Simulation summary

compound & space group & system & method & remark & ⁹¹Zr anisotropic hyperfine coupling constant b (A∥ = a + 2b) [MHz] \\
\hline
monoclinic ZrO2 & P21/c & Cl on O's site next to Ga on Zr's site, charge -1, spin 1/2, on the O site with 3 Zr at a mean 2.09 Å, about C1 symmetry, nucleus: Zr with 7 O at 2.05 to 2.30 Å, 3.29 Å from the atom with the most spin & DD-PBE0 on HSE06 geometries & hardly checked against measurements for such a metal; this charge is never the stable one; the orbital term is left out, and may be large; the isotropic part lacks core polarization & -1.21 \\
ordered Hf$_{0.5}$Zr$_{0.5}$O$_2$ & Pc, no. 7 & F$_{\mathrm{O}}$–Y$_{\mathrm{Hf}}$ center, polar orthorhombic phase, Hf and Zr in alternate (001) planes, charge -1, spin 1/2, on the O site with 1 Hf and 2 Zr at a mean 2.11 Å, about C1 symmetry, nucleus: Zr with 6 O at 2.11 to 2.39 Å and 1 F at 2.18 Å, with the most spin & r2SCAN on HSE06 geometries & hardly checked against measurements for such a metal; this charge is never the stable one; the orbital term is left out, and may be large; the isotropic part lacks core polarization; in a test radical the isotropic part was over 25% off the all-electron value & -11.1 \\